{"formula": "FrLiHgSe₂(100) surface", "sg": "I4̄m2, tetragonal", "case": "slab thickness = 6.6 Å", "xc": "PBEsol", "electron affinity [eV]": 3.49}
{"formula": "Ni₂Se₃S", "case": "2D slab", "xc": "HISS", "electron affinity [eV]": 5.04}
{"formula": "CdO", "sg": "P63/m", "case": "(0001) surface, 7.4 Å film", "xc": "vdW-DF2", "electron affinity [eV]": 5.37}
{"formula": "Mg₂VI₆", "sg": "P3̄1m, trigonal", "case": "2D slab, thickness of 2 layers", "xc": "r2SCAN", "electron affinity [eV]": 3.07}